Formula	Symmetry	Case	Method	Result	expt.
tantalum diarsenide(100) slab	C2/m, monoclinic	4.1 Å film	PET-OMAD-S (machine-learned potential)	surface energy σ 1.17 J/m²	-
VO2(B)	C2/m	(001) surface, 18.5 Å film	r2SCAN+D3(BJ)-ATM	electron work function 5.05 eV	VO2 (P21/c): work function = 4.81 eV
WMo2(010) slab	Cmmm, orthorhombic	6.6 Å film	LDA	electron work function 5.06 eV	-
LaScNb2O8	I-4, tetragonal	neutral oxygen vacancy (site 2 of 2), 24-atom cell	PBEsol	theoretical largest gap near E_F 2.204 eV; theoretical E_gap (HOMO-LUMO) 0.788 eV	-
CsRb3PbCl6	R-3c, rhombohedral	-	PBE	theoretical bandgap energy 4.20 eV	-
LaB2C2	P4/mbm	-	PBEsol	average DOS within approximately ±0.4 eV of the Fermi level 0.195 states/eV per atom	-
tetrapalladium sulfide(100) slab	P-42_1c, tetragonal	5.1 Å film	PET-MAD-S 1.6 (machine-learned potential)	surface energy σ 1.05 J/m²	-
SnSiO4	C2221	-	LDA	theoretical direct band gap 2.959 eV	-